{"compound": "Ga2S5", "space_group": "C2/m", "method": "DFT-HSE06", "calculated E_g [eV]": 2.08}
{"compound": "Mg-Pt-Ga compound Mg2Pt2Ga", "space_group": "#15", "system": "start: r²SCAN", "method": "G₀W₀@r2SCAN", "inelastic lifetime τ of 2 eV electrons in the G0W0 approximation [fs]": 8.1, "G0W0 electron inelastic mean free path at 2 eV [nm]": 5.5, "hot-hole lifetime at 2 eV (G0W0) [fs]": 11.1, "hole IMFP at 2 eV (G0W0) [nm]": 3.8, "G0W0 electron inelastic mean free path at 5 eV [nm]": 1.7}